Computed values

At the r2SCAN+rVV10 level, YAu3O6 (Pmmn) shows a ρ_calc of 9.27 g/cm3, a signed distance to the hull of all other phases (positive above) of -11 meV per atom and a cohesive energy per atom of 4.45 eV atom⁻¹.
According to r2SCAN, K2Cu2TiTe4 (P42/mcm) has a ρ_calc of 4.75 g/cm3, a signed distance to the hull of all other phases (positive above) of -45 meV per atom and a cohesive energy per atom of 3.42 eV atom⁻¹.